{"formula": "SrCaGe2TeS3", "sg": "Pm", "xc": "r2SCAN+rVV10", "E_f [eV atom⁻¹]": -1.19}
{"formula": "Zr₆GaSi", "sg": "No. 187", "xc": "N12", "E_f [eV atom⁻¹]": -0.43}
{"formula": "BaAg₂Al₃", "sg": "No. 191", "xc": "optB88-vdW", "E_f [eV atom⁻¹]": -0.30}
{"formula": "W2TaVC2", "sg": "Cm", "xc": "AM05", "E_f [eV atom⁻¹]": -0.24}
{"formula": "Hg₂Cd₂Se₃Te", "sg": "No. 115", "xc": "GGA-PBEsol", "E_f [eV atom⁻¹]": -0.36}
{"formula": "LaZn₂AlGe", "sg": "No. 44", "xc": "r²SCAN", "E_f [eV atom⁻¹]": -0.52}
{"formula": "Zn₄STe₃", "sg": "No. 25", "xc": "r2SCAN+D3(BJ)-ATM", "E_f [eV atom⁻¹]": -0.63}
{"formula": "Mg₃Hg₄S₅Se₂", "sg": "No. 160", "xc": "SCAN+rVV10", "E_f [eV atom⁻¹]": -0.76}
{"formula": "Y₂H₂O₂SeS", "sg": "No. 6", "xc": "mBEEF", "remark": "doubtful: it includes the strain energy of another functional's geometry", "E_f [eV atom⁻¹]": -2.18}
{"formula": "IrAl₃", "sg": "No. 164", "xc": "PET-OMat-S (machine-learned potential)", "E_f [eV atom⁻¹]": -0.31}
{"formula": "KLaTi2O6", "sg": "P4/mmm", "xc": "HSE", "E_f [eV atom⁻¹]": -3.24}
{"formula": "Ca3TaO4", "sg": "P2/c", "xc": "GGA-PBEsol", "E_f [eV atom⁻¹]": -2.56}
{"formula": "IrRhZnSi", "sg": "F-43m", "xc": "r²SCAN", "E_f [eV atom⁻¹]": -0.57}
{"formula": "KAlMo₂O₈", "sg": "No. 164", "xc": "HSE", "E_f [eV atom⁻¹]": -2.28}
{"formula": "In4Ni4BiSb3", "sg": "P-43m", "xc": "GGA-PBEsol", "E_f [eV atom⁻¹]": -0.14}
{"formula": "CaMgCu", "sg": "No. 129", "xc": "AM05", "remark": "doubtful: it includes the strain energy of another functional's geometry", "E_f [eV atom⁻¹]": -0.04}